Calculated properties

Q: What does PBE+D3(BJ) give for Al3As3Bi2Ga3Sb in Cm, monoclinic (remark: doubtful: it includes the strain energy of another functional's geometry)?
A: The formation energy is -0.12 eV per atom.

Task: estimate the PBE+D3(BJ) result for S3SeSnV in P21/m, monoclinic (uniaxial strain ∥ [001]: +1.5%, transverse dimensions constant).
Answer: magnetic moment 0.13 μB per atom

Q: What does LDA give for Ti2NbN3 in C2/m (C2/m order with 44% unlike pairs)?
A: The density is 6.696 g/cm³, the mean distance to the nearest neighbour is 2.099 Å, the lattice constant a is 15.55 Å, the lattice constant b is 2.993 Å, the lattice constant c is 5.210 Å and the β of the conventional cell is 109.4 °.

Task: estimate the PBEsol result for In2GaAlO6 in P-6m2 (-1% biaxial strain in the (11-20) plane).
Answer: electron effective mass 0.23 electron masses

Q: What does vdW-DF-C09 give for AlCuGeSe4 in I-4, tetragonal (+2% (100) biaxial strain, out-of-plane dimension fixed)?
A: The electron effective mass is 0.15 electron masses.

Task: estimate the PW91 result for tetragonal perovskite O3PbTi (+1.2% uniaxial strain parallel to [100]).
Answer: computed smallest direct gap 2.835 eV

Q: What does rev-vdW-DF2 give for Ge2O5SbSc in P3m1, trigonal?
A: The density of states within about 0.2 eV of the Fermi level is 0.234 states/eV per atom.

Q: What does PBE give for CNTi4 in P2/c, monoclinic?
A: The density of states within about 0.4 eV of the Fermi level is 0.604 states/eV per atom.

Q: What does PBE give for BiLi2S4Sc in C2/m, monoclinic?
A: The computed smallest direct gap is 1.877 eV.

Q: What does PBE give for MgO6Sn2Zn in R3, rhombohedral?
A: The formation energy is -1.67 eV per atom.

Task: estimate the PBE result for AlMo2NaO8 in P2, monoclinic.
Answer: mean distance from the Na site to its 6 nearest neighbours 2.268 Å

Q: What does r²SCAN give for AgAuSn in I4/mmm, tetragonal?
A: The density of states within about 0.2 eV of the Fermi level is 0.329 states/eV per atom.

Q: What does HSE06@PBE give for I6Na2Pt in Fm-3m, cubic?
A: The computed smallest direct gap is 0.925 eV.

Task: estimate the r²SCAN result for AlLi2Ti in Fm-3m, cubic.
Answer: density of states within about 0.2 eV of the Fermi level 0.557 states/eV per atom and mean Fermi velocity 3.499 10⁵ m/s

Task: estimate the PBE result for 4H-CSi (+4.5% (0001) biaxial strain, out-of-plane dimension fixed).
Answer: energy relative to the unstrained cell 70.02 meV/atom and mean in-plane stress, positive in tension 21.55 GPa

Task: estimate the r²SCAN result for Ac3Si in P63/mmc, hexagonal.
Answer: volume 34.5 Å³ per atom